Crystal, Symmetry, System, Functional, Remark, S 2p core-level shift with respect to S_O in the 0 charge state [eV]
alpha-quartz silicon dioxide, P3221, "S_O-Na_i pair, charge -1, atom: S with 1 Si at 1.99 Å and 1 Na at 2.54 Å, part of the defect", HSE06 ΔSCF on r2SCAN geometries, "such values missed their lab check, which had only other elements", -2.88